crystal & symmetry & system & functional & remark & result & experiment \\
\hline
CuAu-type copper indium selenide & - & - & r2SCAN+rVV10 & - & bulk modulus 64 GPa & CuInSe2 (chalcopyrite, I-42d): bulk modulus 53.6 GPa \\
MgPb & R-3m & (11-20) surface, 8.9 Å film & r2SCAN meta-GGA & - & surface energy 0.6 J/m2 & - \\
YScN2 & P3m1, No. 156 & substitutional Zr on the Y site (ZrY) (site 2 of 3), 16.7% Zr & DFT (PBE) & - & calculated gap between filled and empty levels 0.000 eV & - \\
VNbN2(110) slab & Cmc21, No. 36 & 7.9 Å film & DFT-LDA & - & work function 3.2 eV & - \\
Pd2Co3NiO6 & C2/m, No. 12 & - & DFT (PBE) & - & lattice constant a 14.77 Å; lattice constant b 2.848 Å; lattice constant c 6.082 Å; density 7.335 g/cm³; mean distance to the nearest neighbour 1.902 Å; β of the conventional cell 105.6 ° & - \\
3R-MoTe2 & R3m & sheet, 2 layers & rev-vdW-DF2 & - & cleavage energy 0.4 J/m2 & - \\
Co3Ag & I4/mmm, No. 139 & - & MACE-MPA-0 (machine-learned potential) & without LO-TO splitting & top optical phonon 224 cm-1 & - \\
dizirconium silicide (Zr2Si) & I4/mcm, No. 140 & substitutional Ge on the Si site (GeSi), 1 in 8 & DFT (PBEsol) & - & lattice constant a 6.553 Å; lattice constant c 5.279 Å; mean distance from the doped site to its 10 nearest neighbours 2.785 Å; change in volume per atom 0.390 % & - \\